{"compound": "K2MgSiS4", "space_group": "No. 121", "method": "PBEsol", "directionally averaged hole effective mass (harmonic mean) [m0]": 1.325, "G_VRH [GPa]": 15.71, "Hill-averaged Young's modulus [GPa]": 39.90, "C11 [GPa]": 52.55, "C12 [GPa]": 12.24, "C13 [GPa]": 10.54}
{"compound": "Ca3SnS4", "space_group": "No. 123", "method": "r2SCAN", "effective mass of electrons [m0]": 0.14}